{"compound": "NbSnPtTe₆", "space_group": "R3, rhombohedral", "method": "r²SCAN", "remark": "doubtful: it includes the strain energy of another functional's geometry", "formation energy per atom [eV atom⁻¹]": -0.30}
{"compound": "WMo5N3", "space_group": "P3m1", "method": "HSE06", "formation energy per atom [eV atom⁻¹]": -0.19}
{"compound": "Ni₄InSn₂Sb", "space_group": "I4/mmm, tetragonal", "method": "LDA", "formation energy per atom [eV atom⁻¹]": 0.07}
{"compound": "ordered ZrNiSi₀.₇₅Ge₀.₂₅", "space_group": "Pm, monoclinic", "method": "HSE06", "formation energy per atom [eV atom⁻¹]": -0.95}
{"compound": "PdNi", "space_group": "Cmcm, orthorhombic", "system": "FM spin arrangement", "method": "mBEEF", "remark": "doubtful: it includes the strain energy of another functional's geometry", "formation energy per atom [eV atom⁻¹]": 0.06}
{"compound": "L10 MnPd", "space_group": "P4/mmm", "method": "PET-OMat-S (machine-learned potential)", "remark": "not the ground state", "formation energy per atom [eV atom⁻¹]": -0.21}
{"compound": "PbCd2Se2Te", "space_group": "P3m1", "method": "r²SCAN", "formation energy per atom [eV atom⁻¹]": -0.57}
{"compound": "LiNi₅", "space_group": "R32, rhombohedral", "system": "FM spin arrangement", "method": "GGA-PBEsol", "formation energy per atom [eV atom⁻¹]": 0.03}